Simulation summary

formula, system, functional, remark, on-site force constant of Mn along the softest direction [eV/Å²], Mn self-force constant in the principal direction of intermediate stiffness [eV/Å²], on-site spring constant k_max of manganese in the direction of greatest stiffness [eV/Å²]
4H-SiC, "Mn on the Si site (Mn_Si), -1 charge state with 4 unpaired electrons, at the Si k site of the 4H polytype", DFT (r2SCAN), "rough, as its electronic state depends on the k-points; sensitive to a small gap between the defect's levels", 12.5, 18.4, 19.0